Calculated properties

Formula; Space group; System; Method; Remark; Result; expt.
tetragonal TaCu3 intermetallic; P4/mmm; in the unit cell of FeCu3; EAM (force field); doubtful; highest Γ-point phonon frequency of the simulation cell 298.6 1/cm; -
ScBi2AsSe4Te2; Cm; -; rVV10; -; "highest Γ-point phonon frequency of the simulation cell 222.1 1/cm; ScAs3Se4Te2–ScBi3Se4Te2 mixing energy (Cm endmembers as reference) 23.10 meV per atom"; -
tetragonal beryllium fluoride (BeF2); I-42d; -; HSE; -; highest Γ-point phonon frequency of the simulation cell 811.0 1/cm; -
tetragonal lithium manganese tin selenide Li2MnSnSe4; I-4; under biaxial strain of +3% in the (001) plane, other dimensions fixed; SevenNet-l3i5 (machine-learned potential); -; "highest Γ-point phonon frequency of the simulation cell 282.2 1/cm; energy relative to the unstrained structure 8.735 meV per atom; mean biaxial stress (tension positive) 1.655 GPa"; -
MoSe2; Pa-3; -; SevenNet-l3i5 (machine-learned potential); -; highest Γ-point phonon frequency of the simulation cell 209.1 1/cm; -
MgY2InO; P4/mmm; -; MACE-MPA-0 (machine-learned potential); -; highest Γ-point phonon frequency of the simulation cell 376.0 1/cm; -
monoclinic chromium copper selenide CrCuSe4; P2/m; in the unit cell of CrAuSe4; r²SCAN; -; "highest Γ-point phonon frequency of the simulation cell 259.0 1/cm; largest local spin magnetic moment μ_spin 3.017 μ_B"; -
monoclinic HgMg3STe3; C2; in the unit cell of HgMn3STe3; GGA-PBEsol; -; highest Γ-point phonon frequency of the simulation cell 376.1 1/cm; -
monoclinic AsGa3InSb3; Pm; -; r²SCAN; -; highest Γ-point phonon frequency of the simulation cell 224.3 1/cm; -
orthorhombic lanthanum silver oxide LaAgO3; Ama2; -; r²SCAN; -; highest Γ-point phonon frequency of the simulation cell 617.0 1/cm; -
orthorhombic CaGeSiZn2; Cmcm; -; PET-MAD-S 1.6 (machine-learned potential); -; highest Γ-point phonon frequency of the simulation cell 360.8 1/cm; -
Mg3Hf2ZrIr3Al3; Imm2; -; r²SCAN; -; "highest Γ-point phonon frequency of the simulation cell 370.4 1/cm; MgZrIrAl–MgHfIrAl mixing energy (F-43m endmembers as reference) -0.030 meV per atom"; -
La2SeSPo; Cm; -; GGA-PBEsol; -; "highest Γ-point phonon frequency of the simulation cell 238.1 1/cm; La2S2Po–La2Se2Po mixing energy (P-3m1 endmembers as reference) 14.33 meV per atom"; -
tetragonal manganese silver gold sulfide MnAgAu2S4; I-42m; -; MACE-MPA-0 (machine-learned potential); -; highest Γ-point phonon frequency of the simulation cell 306.6 1/cm; -
tetragonal silver indium sulfide; -; -; HSE; -; highest Γ-point phonon frequency of the simulation cell 331.0 1/cm; -
Li2PbGeS4; I-42m; -; HSE; -; highest Γ-point phonon frequency of the simulation cell 399.0 1/cm; -
orthorhombic chromium tungsten silicide CrWSi4; F222; -; HSEsol; -; highest Γ-point phonon frequency of the simulation cell 498.4 1/cm; -
cubic ZrO2; Fm-3m; -; rigid-ion Morse (force field); -; highest Γ-point phonon frequency of the simulation cell 913.3 1/cm; -
monoclinic AsGa2In2P3; C2; -; GGA-PBEsol; -; "highest Γ-point phonon frequency of the simulation cell 359.9 1/cm; InGaP2–InGaAs2 mixing energy (I-42d endmembers as reference) 3.276 meV per atom"; -
GdIr2Si2; I4/mmm; -1% biaxial strain in the (001) plane; PET-OMat-S (machine-learned potential); -; "highest Γ-point phonon frequency of the simulation cell 458.1 1/cm; energy relative to the unstrained structure 4.042 meV per atom; mean biaxial stress (tension positive) -3.897 GPa"; -
AlClIBr; P1; -; r2SCAN+D3(BJ); -; "highest Γ-point phonon frequency of the simulation cell 381.1 1/cm; AlClBr2–AlClI2 mixing energy (P1 endmembers as reference) 8.474 meV per atom"; -
orthorhombic CsHIRb3Te; Imm2; -; HSE; -; "highest Γ-point phonon frequency of the simulation cell 684.6 1/cm; Cs4TeHI–Rb4TeHI mixing energy (I4mm endmembers as reference) 18.82 meV per atom"; -
SrBiAsO6; P312; -; GGA-PBEsol; -; "highest Γ-point phonon frequency of the simulation cell 638.6 1/cm; SrBi2O6–SrAs2O6 mixing energy (P-31m endmembers as reference) 24.85 meV per atom"; -
orthorhombic manganese(II) oxide (MnO); Cmc21; under biaxial strain of -3% in the (001) plane, other dimensions fixed; GGA-PBEsol; doubtful: it relaxed to a cell whose proportions differ from the given one's by over 8%; "highest Γ-point phonon frequency of the simulation cell 547.2 1/cm; largest local spin magnetic moment μ_spin 3.561 μ_B; energy relative to the unstrained structure 14.88 meV per atom; mean biaxial stress (tension positive) -6.951 GPa"; unstrained MnO (Fm-3m): ordered moment = 4.79 μB (for Mn)